Computed values

Within rev-vdW-DF2, SiH2N(C(CH3)(NCH3))(CH3) adsorbed on Sc/Si-terminated ScSi(010) (axes c < a < b) (remark: the program warned about an electronic state) is found to have a Bader charge on the adsorbate (net) of -0.99 e, a work function change upon adsorption at one adsorbate per 1.16 nm² of -0.32 eV and a highest harmonic vibrational frequency of the adsorbate of 3068 cm-1. Within rev-vdW-DF2, CH3C(CH3)N on N-terminated ε-TaN(10-11) is found to have a Bader charge on the adsorbate (net) of -1.11 e, a work function change upon adsorption at one adsorbate per 1.12 nm² of -0.15 eV and a highest harmonic vibrational frequency of the adsorbate of 3027 cm-1. the SiH3 adsorbate on a Si/Ti-terminated (131) slab of C54-type TiSi2 (bulk axes a < b < c) was studied in rev-vdW-DF2, where its Bader charge on the adsorbate (net) equals -0.38 e, its work function change upon adsorption at one adsorbate per 1.11 nm² equals 0.22 eV and its highest harmonic vibrational frequency of the adsorbate equals 2078 cm-1. aniline adsorbed on α-quartz SiO2(0001) with 9.7 geminal silanols per nm² (coverage 0.70 per nm², intact) was studied in r2SCAN+rVV10, where its Bader charge on the adsorbate (net, positive for electron loss) equals 0.09 e and its vacuum level shift upon adsorption equals -0.52 eV. Within rev-vdW-DF2, CH3C(O)CHCHCHCHCH on Mo(110) is found to have a Bader charge on the adsorbate (net) of -2.10 e, a work function change upon adsorption at one adsorbate per 1.12 nm² of -0.66 eV and a highest harmonic vibrational frequency of the adsorbate of 3050 cm-1. ZrCl4 adsorbed on a free monolayer of WS2 (coverage 0.72 per nm², intact) was studied in r2SCAN+rVV10, where its Bader charge on the adsorbate (net, positive for electron loss) equals -0.01 e and its vacuum level shift upon adsorption equals 0.06 eV. SiHMe3 adsorbed on hydroxylated monoclinic HfO2(-111), with 2.3 terminal OH, 2.3 bridging OH and 2.3 H2O per nm² (coverage 0.76 per nm², intact) was studied in r2SCAN+rVV10, where its Bader charge on the adsorbate (net, positive for electron loss) equals 0.04 e and its vacuum level shift upon adsorption equals -0.37 eV. Within rev-vdW-DF2, Sc(CH3NCH2) adsorbed on the Al/Sc termination of Al3Sc(111) is found to have a Bader charge on the adsorbate (net) of -0.06 e, a work function change upon adsorption at one adsorbate per 1.16 nm² of -1.00 eV and a highest harmonic vibrational frequency of the adsorbate of 2931 cm-1. C2 on Ru(0001) with 7.9 preadsorbed O atoms per nm² (1.02 nm² cell) was studied in rev-vdW-DF2 (remark: the layer rearranges into a higher form than its reference, and a lower one may exist), where its Bader charge on the adsorbate (net) equals -0.79 e, its Δφ on adsorption equals 0.15 eV and its highest harmonic vibrational frequency of the adsorbate equals 1395 cm-1. Within r2SCAN+rVV10, HCOOH on 4H-SiC(0001) terminated by one OH group per surface Si atom (coverage 1.02 per nm², intact) (remark: an idealized termination) is found to have a Bader charge on the adsorbate (net, positive for electron loss) of -0.02 e and a vacuum level shift upon adsorption of 0.00 eV. surface-bound BO on aluminum-terminated Al3Ti(110) was studied in rev-vdW-DF2, where its Bader charge on the adsorbate (net) equals -1.48 e, its work function change upon adsorption at one adsorbate per 1.4 nm² equals 0.12 eV and its highest harmonic vibrational frequency of the adsorbate equals 1326 cm-1. Within rev-vdW-DF2, BH on W(110) is found to have a Bader charge on the adsorbate (net) of -0.62 e, a work function change upon adsorption at one adsorbate per 1.14 nm² of 0.11 eV and a highest harmonic vibrational frequency of the adsorbate of 2482 cm-1. cyclo[CH2CH2CHCHCH]* on Hf/N-terminated HfN(100) was studied in rev-vdW-DF2 (remark: the program warned about an electronic state), where its Bader charge on the adsorbate (net) equals -0.69 e, its work function change upon adsorption at one adsorbate per 1.03 nm² equals -0.04 eV and its highest harmonic vibrational frequency of the adsorbate equals 3072 cm-1. (benzene)(1,3-cyclohexadiene)ruthenium adsorbed on amorphous Si2N2O with 1.7 NH2, 3.4 OH and 3.4 NH per nm² (coverage 0.85 per nm², intact) was studied in r2SCAN+rVV10 (remark: one small patch, and a learned potential made the glass; the surface is metastable, as it has a lower form), where its Bader charge on the adsorbate (net, positive for electron loss) equals 0.02 e and its vacuum level shift upon adsorption equals -0.08 eV. Within rev-vdW-DF2, SiI3 adsorbed on Si-terminated ZrSi2(021) (axes c < a < b) (remark: some starts fell apart, so it may be short-lived) is found to have a Bader charge on the adsorbate (net) of -0.42 e, a work function change upon adsorption at one adsorbate per 0.92 nm² of -0.47 eV and a highest harmonic vibrational frequency of the adsorbate of 385 cm-1. acetone adsorbed on TiN(111), with a full layer of O in the places of the next N, and H on one O in three (coverage 1.08 per nm², intact) was studied in r2SCAN+rVV10 (remark: an idealized termination), where its Bader charge on the adsorbate (net, positive for electron loss) equals 0.01 e and its ΔΦ equals -0.29 eV. Within r2SCAN+rVV10, RuO4 on Ir(111) with one fcc-hollow O per four surface Ir atoms in a (2×2) arrangement (coverage 0.98 per nm², intact) (remark: a bond of the surface opens) is found to have a Bader charge on the adsorbate (net, positive for electron loss) of -0.98 e and a ΔΦ of 0.34 eV. CO adsorption on fluorinated rutile-phase TiO2(110) (5.2 F_t and 5.2 F_br per nm²) (coverage 0.87 per nm², intact) was studied in r2SCAN+rVV10 (remark: the surface is metastable, as it has a lower form), where its Bader charge on the adsorbate (net, positive for electron loss) equals 0.01 e and its vacuum level shift upon adsorption equals -0.05 eV. NH3 adsorbed on a free monolayer of h-BN (coverage 0.74 per nm², intact) was studied in r2SCAN+rVV10, where its Bader charge on the adsorbate (net, positive for electron loss) equals 0.00 e and its vacuum level shift upon adsorption equals -0.21 eV. Within rev-vdW-DF2, IrH(PF3) adsorbed on the Al/Ir termination of IrAl(110) is found to have a Bader charge on the adsorbate (net) of -1.14 e, a work function change upon adsorption at one adsorbate per 1.02 nm² of 0.23 eV and a highest harmonic vibrational frequency of the adsorbate of 1556 cm-1. Within r2SCAN+rVV10, GeEt4 adsorbed on bare Cu(111) (coverage 0.67 per nm², intact) is found to have a Bader charge on the adsorbate (net, positive for electron loss) of -0.03 e and a ΔΦ of -0.57 eV. Within r2SCAN+rVV10, atomic N adsorbed on bare MgO(100) (coverage 0.71 per nm²) is found to have a Bader charge on the adsorbate (net, positive for electron loss) of -0.67 e, a vacuum level shift upon adsorption of 0.31 eV and a magnitude of the net Hirshfeld spin moment on the adsorbate of 0.73 Bohr magnetons. Within r2SCAN+rVV10, MeOH adsorbed on β-Si3N4(0001) with 6.0 F and 6.0 NH per nm² (coverage 0.67 per nm², intact) is found to have a Bader charge on the adsorbate (net, positive for electron loss) of 0.02 e and a vacuum level shift upon adsorption of -0.35 eV. Within r2SCAN+rVV10, MgCp2 adsorbed on bare bixbyite Y2O3(111) (coverage 0.52 per nm², intact) (remark: partly dissociated, with a bond stretched by over 18%) is found to have a Bader charge on the adsorbate (net, positive for electron loss) of 0.00 e and a vacuum level shift upon adsorption of 0.28 eV.